Task: estimate the r2SCAN+rVV10 result for a single tungsten adatom on Cu(111) whose surface layer is a quarter Ir (remark: this method missed its lab check on metal adatoms; the added element's arrangement is assumed; one such structure, met by chance).
Answer: adsorption energy from the free atom, once it has entered or rearranged the surface -6.790 eV

Q: What does PBEsol give for a single Pt adatom on Pt(111) with 1/4 ML of adsorbed Cl (remark: the same calculation in r2SCAN+rVV10 missed its lab check on metal adatoms; the clean slab's structure differs between functionals; the added element's arrangement is assumed; one such structure, met by chance)?
A: The adsorption energy from the free atom, once it has entered or rearranged the surface is -6.265 eV.

Q: What does r2SCAN+rVV10 give for a single Cr adatom on Si(111), with one Cl on each top Si atom (remark: this method missed its lab check on metal adatoms; one such structure, met by chance)?
A: The adsorption energy from the free atom, once it has entered or rearranged the surface is -2.508 eV.

Task: estimate the r2SCAN+rVV10 result for an isolated Al adatom on Al(111) with 0.25 ML of Pb substituted into the surface layer (remark: this method missed its lab check on metal adatoms; the added element's arrangement is assumed; one such structure, met by chance).
Answer: adsorption energy from the free atom, once it has entered or rearranged the surface -3.520 eV

Task: estimate the PBEsol result for a single C adatom on Zr(0001) (remark: not checked against measurements; one such structure, met by chance).
Answer: adsorption energy from the free atom, once it has entered or rearranged the surface -9.864 eV

Q: What does r2SCAN+rVV10 give for a single Co adatom at a B step (with a triangular microfacet) of Zn(0001) (remark: this method missed its lab check on metal adatoms; one such structure, met by chance)?
A: The adsorption energy from the free atom, once it has entered or rearranged the surface is -3.762 eV.